Computed values

bare AlN(10-10), ordered monolayer of the thiol C11H24OS (R-SH → RS* + H*, R = 11-hydroxyundecyl, H* on a surface anion), 3.24 molecules per nm², 1 per cell by rev-vdW-DF2 (remark: not checked against measurements) -> reaction energy per molecule (from the uncoated surface and the gas, negative if favourable) -3.89 eV, reaction energy per area (from the uncoated surface and the gas, negative if favourable) -12.6 eV/nm²
clean MgO(100) surface, ordered monolayer of the sulfonic acid C6H6O3S (R-SO3H → RSO3* + H*, R = phenyl, H* on a surface anion), 2-molecule cell, 3.79 molecules/nm² by optB88-vdW on rev-vdW-DF2 geometries (remark: not checked against measurements) -> reaction energy per molecule (from the uncoated surface and the gas, negative if favourable) -2.61 eV